Computed values

DFT (PBEsol) predicts that Pd$_3$V in P6$_3$/mmc has a unit cell dimension a of 5.424 Å, a unit cell dimension c of 4.417 Å, a density ρ of 10.93 g cm⁻³, a mean NN distance of 2.677 Å, a shortest bond length from Pd to its first coordination sphere of 2.671 Å and a longest Pd bond length in the first coordination shell of 2.753 Å. HSE06 hybrid DFT gives Mg$_2$PbTe$_4$Zn in Pm a unit cell dimension a of 7.620 Å, a unit-cell parameter b of 4.548 Å, a unit cell dimension c of 8.692 Å, a density ρ of 5.042 g cm⁻³, a mean NN distance of 2.756 Å and a lattice parameter β (conventional cell) of 114.6 degrees.